Compound  Method  Remark  Result
cubic ScPt3(100)/cubic RbCl(100) junction  r2SCAN+rVV10  -  shortest distance across 2.69 Å; interface dipole 2.03 eV
tetragonal Sn(101)/orthorhombic WP2(010) junction, lattice match 4  r2SCAN+rVV10  -  work of separation 1.38 J/m²; shortest distance across 2.56 Å; contact potential -0.839 eV
columbite-type CaNb2O6(100)/hexagonal WSe2(0001) junction  r2SCAN+rVV10  -  work of separation 0.338 J/m²; shortest distance across 3.06 Å; interface dipole -0.649 eV
Ru(0001)/CaMoO4(001) (scheelite type) interface  r2SCAN+rVV10  this method failed a lab check: a work of adhesion's change between two substrates  work of separation 1.13 J/m²; work of adhesion (at most twice the metal's surface energy) 1.13 J/m²; contact angle 131 degrees